DFT results

At the harmonic transition-state theory on rev-vdW-DF2 level, the reaction Zr(MeCp)* + H* → Zr* + MeCpH* on Al-terminated D023-ZrAl3(110) (MeCpH: 1-methylcyclopentadiene) (remark: this method missed its lab check on barriers; the path's real top is probably higher; only an estimate, as no saddle converged) shows a log10 of the backward rate constant in s⁻¹ (300 °C, per site at unit coverages) of 7.7.
At the harmonic transition-state theory on rev-vdW-DF2 level, the reaction Rh(EtCp)(cod)* → Rh(cyclo[C(CHCH3)CHCHCHCH])(cod)* + H* on Rh(211) (cod: 1,5-cyclooctadiene) (remark: this method missed its lab check on barriers; a bond is so stretched that an adsorbate may be little more than its pieces; an adsorbate's ring lies on the surface, and has nearly left its metal) shows a log10 of the backward rate constant in s⁻¹ (300 °C, per site at unit coverages) of -2.2.
According to harmonic transition-state theory on rev-vdW-DF2, the reaction Ru(CH3C(CH2)CC(CH2)CH3)(dmpd)* → Ru(dmpd)* + CH3C(CH2)CC(CH2)CH3* on Ru(10-11) (dmpd: 2,4-dimethylpentadienyl) (remark: this method missed its lab check on barriers) has a log10 of the backward rate constant in s⁻¹ (300 °C, per site at unit coverages) of 1.8.
According to harmonic transition-state theory on r2SCAN+rVV10//rev-vdW-DF2, the reaction Zn(C2H5)(acac)* → Zn(C2H5)* + acac* on Co(0001) (acac: acetylacetonate) (remark: the same calculation in rev-vdW-DF2 missed its lab check on barriers; the path may not begin at the reactant's pose; no saddle, as the path falls straight to the products) has a log10 of the backward rate constant in s⁻¹ (300 °C, per site at unit coverages) of 6.7 and a log10 of the reaction probability per collision from the gas (300 °C) of 0.0.
At the harmonic transition-state theory on RPBE//rev-vdW-DF2 level, the reaction Ir(cod)(Cp)* → Ir(Cp)* + cod* on Ir(211) (cod: 1,5-cyclooctadiene) (remark: the barrier may be far too high, as the path may not begin at the reactant's lowest pose; only an estimate, as no saddle converged) shows a log10 of the backward rate constant in s⁻¹ (300 °C, per site at unit coverages) of -43.1 and a log10 of the reaction probability per collision from the gas (300 °C) of -34.9.
At the harmonic transition-state theory on RPBE//rev-vdW-DF2 level, *TiCl₄ + *SiI₃ → *TiCl₃ + *SiClI₃ on the mixed Si/Ti-terminated Ti₅Si₃(0001) surface (remark: the program warned about an electronic state; an adsorbed state has a lower form, perhaps behind a barrier; a pose with a barely broken bond is lower; close to its periodic image, so may depend on the cell's size; a much lower path may exist; the path's real top is probably higher; only an estimate, as no saddle converged) shows a log10 of the backward rate constant in s⁻¹ (300 °C, per site at unit coverages) of -0.3.
According to harmonic transition-state theory on optB88-vdW//rev-vdW-DF2, the reaction Si3H8* + Cl* → SiH3SiH2SiH2* + HCl* on Ni-terminated δ-Ni2Si(100) (axes b < a < c) precovered with 5.7 Cl per nm² (1.05 nm² cell) (remark: the same calculation in rev-vdW-DF2 missed its lab check on clean surfaces' barriers; an adsorbed state may be short-lived; an adsorbate has partly split; the barrier may be too high, as the path starts above the reactants' lowest state; the layer rearranges into a higher form than its reference, and a lower one may exist; close to its periodic image, so may depend on the cell's size) has a log10 of the backward rate constant in s⁻¹ (300 °C, per site at unit coverages) of -1.2.
According to harmonic transition-state theory on RPBE//rev-vdW-DF2, the surface reaction SiH₃Cl(a) → SiH₂Cl(a) + H(a) on the Si termination of Mo₃Si(110) in the presence of 8.9 preadsorbed Si atoms per nm² (1.35 nm² cell) has a log10 of the backward rate constant in s⁻¹ (300 °C, per site at unit coverages) of 4.4 and a log10 of the reaction probability per collision from the gas (300 °C) of -8.5.
According to harmonic transition-state theory on r2SCAN+rVV10//rev-vdW-DF2, the reaction H2O2* → 2 OH* on Mo(110) precovered with 1.7 PhEt per nm² (1.75 nm² cell, PhEt: ethylbenzene) (remark: the same calculation in rev-vdW-DF2 missed its lab check on clean surfaces' barriers; the search may have missed a lower arrangement of the layer; no saddle, as the path falls straight to the products; may be too fast, as any rise to the separated fragments isn't counted; a reactant or product has no intact minimum) has a log10 of the backward rate constant in s⁻¹ (300 °C, per site at unit coverages) of -34.3.
According to harmonic transition-state theory on rev-vdW-DF2, the surface reaction SiFCH₃* → CH₃* + SiF* on C54 TiSi₂(131) (Si/Ti termination, a < b < c setting) (remark: this method missed its lab check on barriers; a reactant or product has no intact minimum) has a log10 of the backward rate constant in s⁻¹ (300 °C, per site at unit coverages) of 9.0.
At the harmonic transition-state theory on r2SCAN+rVV10//rev-vdW-DF2 level, the surface reaction SiH₃Cl* → SiH₃* + Cl* on CoSi (100), Co/Si-terminated, carrying 8.5 Cl per nm² beforehand (1.17 nm² cell) (remark: the same calculation in rev-vdW-DF2 missed its lab check on clean surfaces' barriers; the surface itself rearranges; the layer rearranges into a higher form than its reference, and a lower one may exist; the saddle has no imaginary mode on a rigid slab; the slab's lower magnetic state isn't used) shows a log10 of the backward rate constant in s⁻¹ (300 °C, per site at unit coverages) of -5.2.
At the harmonic transition-state theory on rev-vdW-DF2 level, the conversion of adsorbed Co(CH₂CHCH₂)(CO)₃ and adsorbed hydrogen into adsorbed Co(CO)₃ and adsorbed CH₃CHCH₂ on Co/Si-terminated CoSi₂(110) (remark: this method missed its lab check on barriers; the path may rise further; only an estimate, as no saddle converged) shows a log10 of the backward rate constant in s⁻¹ (300 °C, per site at unit coverages) of -15.2.